Computed values

Task: estimate the r2SCAN meta-GGA result for SnInSrH [P3m1].
Answer: calculated band gap 0.7 eV

Q: What does WC give for Sc2C [P-3m1]?
A: The calculated band gap is 0.0 eV.

Q: What does HISS give for CdTiAlGa [Pmm2]?
A: The calculated band gap is 0.0 eV.

Task: estimate the HSE06 hybrid DFT result for the (112̄0) Cu₂Ni₂Ru surface [R3̄m] (d_slab = 5.1 Å).
Answer: calculated band gap 0.0 eV

Task: estimate the r2SCAN meta-GGA result for AuCuCs₂I₆ [I4/mmm].
Answer: calculated band gap 0.8 eV

Q: What does r2SCAN+rVV10+SOC give for the (100) InNbTa surface [I4mm] (d_slab = 5.2 Å)?
A: The calculated band gap is 0.0 eV.

Task: estimate the HSEsol result for the (001) Ga₃La surface [C2/m] (d_slab = 13.9 Å).
Answer: calculated band gap 0.0 eV

Task: estimate the HSEsol result for ZnCaP [C2/m].
Answer: calculated band gap 1.1 eV